Simulation summary

At the LAK on r2SCAN geometries level, an O atom (bonded to 3 In; 3.65 Å from the defect) at interstitial H (charge +1; as a hydroxyl; nearest metals Zn at 2.3 Å, Zn at 2.3 Å, Zn at 2.5 Å, In at 2.6 Å and Ga at 2.9 Å) in InGaZnO4 in the amorphous state (remark: such values missed their lab check; a learned potential made the glass) shows a quadrupole coupling C_Q of ¹⁷O of 4.45 MHz.

According to r2SCAN on HSE06 geometries, Fe at a substitutional site (FeSi) in silicon (Si) (charge +1, spin 3/2, about Cs symmetry, nucleus: Si with 3 Si at 2.33 to 2.37 Å and 1 Fe at 2.36 Å, 2.36 Å from the atom with the most spin) (remark: not fully relaxed; another electronic state than HSE06's; may be spin-contaminated; sensitive to the k-mesh; the isotropic part lacks core polarization) has an isotropic ²⁹Si hyperfine coupling a of -5.00 MHz and an axial ²⁹Si hyperfine coupling b (A∥ = a + 2b) of -4.93 MHz.